Calculated properties

r2SCAN+rVV10//rev-vdW-DF2 run on Ir(CH2CHCH2)(CO)3 adsorbed on Ir(111) precovered with 5.6 NH per nm², 1.61 nm² cell (remark: the same calculation in rev-vdW-DF2 missed its lab check on clean surfaces; a bond is so stretched that an adsorbate may be little more than its pieces; a ligand is bound by another atom than usual; the layer rearranges into a higher form than its reference, and a lower one may exist; an adsorbed state may be short-lived; the layer has a lower arrangement that the search missed; the search may have missed a lower arrangement of the layer) finished: chemisorption or physisorption energy (negative if bound) = -3.52 eV
RPBE ΔSCF on r2SCAN+rVV10 geometries run on bare Cu(100), As atom (bonded to 3 H, and to Cu of the surface) of intact adsorbed AsH3, coverage 0.99 per nm² (remark: not checked against measurements) finished: As 3d5/2 BE shift from As with 3 bonded H neighbors in AsH3 vapor (WF of the adsorbate-free surface added) = -1.77 eV